Compound & Space group & Method & Result \\
\hline
V2MoRu & #123 & DFT-r2SCAN & Mo quadrupolar coupling constant C_Q (absolute value) 2.75 MHz; highest-frequency Mo NQR line 0.825 MHz; EFG tensor eigenvalue V_zz for Ru 6.28 ×10²¹ V/m²; electric field gradient asymmetry η at the ruthenium nucleus 0.00; Ru quadrupolar coupling constant C_Q (absolute value) 69.8 MHz; highest-frequency Ru NQR line 20.9 MHz \\
Y8PdZn2 & #12 & DFT-r2SCAN & Zn quadrupolar coupling constant C_Q (absolute value) 12.2 MHz; highest-frequency Zn NQR line 3.56 MHz \\
CsNaAg2I4 & #23 & r2SCAN+rVV10 & I quadrupolar coupling constant C_Q (absolute value) 537 MHz; highest-frequency I NQR line 160 MHz \\
orthorhombic sodium borohydride & - & DFT-r2SCAN & B quadrupolar coupling constant C_Q (absolute value) 0.054 MHz; highest-frequency B NQR line 0.028 MHz \\
Ba2Pd4InGe3 & #115 & DFT-r2SCAN & In quadrupolar coupling constant C_Q (absolute value) 32.8 MHz; highest-frequency In NQR line 5.47 MHz \\
TaV2Fe3 & P4/mmm & DFT-r2SCAN & V quadrupolar coupling constant C_Q (absolute value) 0.059 MHz; highest-frequency V NQR line 0.013 MHz \\
Sr2NBr & P63/mmc & r2SCAN+rVV10 & N quadrupolar coupling constant C_Q (absolute value) 0.562 MHz; highest-frequency N NQR line 0.421 MHz; EFG tensor eigenvalue V_zz for Br 6.88 ×10²¹ V/m²; electric field gradient asymmetry η at the bromine nucleus 0.00; Br quadrupolar coupling constant C_Q (absolute value) 51.4 MHz; highest-frequency Br NQR line 25.7 MHz \\
CaVSiO5 & C2/c & r2SCAN+U & V quadrupolar coupling constant C_Q (absolute value) 3.62 MHz; highest-frequency V NQR line 0.698 MHz; EFG tensor eigenvalue V_zz for Si -0.65 ×10²¹ V/m²; electric field gradient asymmetry η at the silicon nucleus 0.79 \\